Computed values

crystal, system, functional, remark, log10 of the backward rate constant in site⁻¹ s⁻¹ at 300 °C and unit coverages
the reaction SiBrCH3* → SiCH3* + Br* on Mo(110), -, harmonic transition-state theory on rev-vdW-DF2, "this method missed its lab check on barriers; no saddle, as the path falls straight to the products; a reactant or product has no intact minimum", -2.8
the reaction Ru(dmbd)(CO)3* → Ru(dmbd)(CO)2* + CO* on Ru(10-15), "dmbd: 2,3-dimethylbutadiene", harmonic transition-state theory on RPBE//rev-vdW-DF2, a bond is so stretched that an adsorbate may be little more than its pieces; it probably has a faster way to split, -6.8